Calculated properties

r²SCAN gives a neutral Ga vacancy in BaAuGa (space group P213) (24-atom cell) an electronic density of states near the Fermi level (within about 0.4 eV) of 0.524 states/eV per atom.
optB88-vdW gives the neutral Pd vacancy (site 3 of 3) in Pd3NiSe6 (space group #146) (cell size N_atoms = 30) an electronic density of states near the Fermi level (within about 0.4 eV) of 0.569 states/eV per atom.
HSE predicts that Ti substituting for Cr (site 2 of 2) in Cr3C2 (space group Cmcm) (1 in 18) (remark: doubtful: the cell isn't fully relaxed) has an electronic density of states near the Fermi level (within about 0.4 eV) of 0.444 states/eV per atom.
r²SCAN gives Co on the Mn site in MnGe2 (space group #140) (1 out of 8) (remark: doubtful: the cells may differ in a second way, such as a distortion that only some of them made, so their differences needn't come from the stated change) an electronic density of states near the Fermi level (within about 0.4 eV) of 0.387 states/eV per atom, a near-EF spin polarization of -12.97 %, a total magnetic moment per cell of 15.94 Bohr magnetons and a largest atomic spin magnetic moment of 3.433 Bohr magnetons.
GGA-PBEsol predicts that Te on the Se site in Hf4AlC2Se (space group #187) (1 out of 4) has an electronic density of states near the Fermi level (within about 0.4 eV) of 0.246 states/eV per atom.
GGA-PBEsol gives Sc on the In site in rock-salt indium monoselenide (1 out of 16) an electronic density of states near the Fermi level (within about 0.4 eV) of 0.420 states/eV per atom.
r²SCAN predicts that the neutral Sc vacancy (next to 3 Al, 7 Ga and 3 Pt) in Sc2Pt2Ga3Al (space group #8) (cell size N_atoms = 32) has an electronic density of states near the Fermi level (within about 0.4 eV) of 0.438 states/eV per atom.
GGA-PBEsol predicts that Mg3IrAu2 (space group P4/mmm) has an electronic density of states near the Fermi level (within about 0.4 eV) of 0.313 states/eV per atom.